DFT results

formula & functional & remark & ΔG of adsorption at 200 °C and a pressure of 10 Pa, harmonic adsorbate model [eV] & ΔG of adsorption at 300 °C and a pressure of 10 Pa, harmonic adsorbate model [eV] & ΔG of adsorption at 400 °C and a pressure of 10 Pa, harmonic adsorbate model [eV] \\
\hline
SiBr3I* on Si-terminated HfSi(210) (cell axes b < c < a) & r2SCAN+rVV10//rev-vdW-DF2 & the same calculation in rev-vdW-DF2 missed its lab check on binding energies; an adsorbate has partly split; a pose with a barely broken bond is lower; some starts fell apart, so it may be short-lived & -1.11 & -0.87 & -0.63 \\
AlH2Cl adsorbed on Al-terminated Ni2Al3(10-11) & r2SCAN+rVV10//rev-vdW-DF2 & the same calculation in rev-vdW-DF2 missed its lab check on binding energies & -1.20 & -0.95 & -0.70 \\
CF2CCHCCF adsorbed on θ-CuAl2(101) (Al/Cu-terminated) & optB88-vdW//rev-vdW-DF2 & the same calculation in rev-vdW-DF2 missed its lab check on binding energies & -2.40 & -2.07 & -1.75 \\
AlCp adsorbed on Al/Cu-terminated η2-CuAl(001) (axes b < c < a) & rev-vdW-DF2 & this method missed its lab check on binding energies & -0.13 & 0.10 & 0.32 \\